DFT results

Q: What does r2SCAN give for ordered NaAu<sub>4</sub>In<sub>0.5</sub>Al<sub>3.5</sub> (P1, triclinic)?
A: The volume is 21 Å³ per atom.

Task: estimate the derived from a calculation of effective masses (r2SCAN on HSE06+D3's structure, without spin-orbit coupling) result for Ge1 Pd1 S3 (Pmma, orthorhombic).
Answer: hole mass in the lightest direction within the layers in r2SCAN 0.37 mₑ and ratio of the heaviest to the lightest hole mass within the layers in r2SCAN 5.2

Task: estimate the HSE06 result for Cl3 I2 Nb1 (P-1, triclinic).
Answer: theoretical least direct gap 2.04 eV

Task: estimate the HSE06 result for NbO2Br (P21/m).
Answer: theoretical band gap 2.7 eV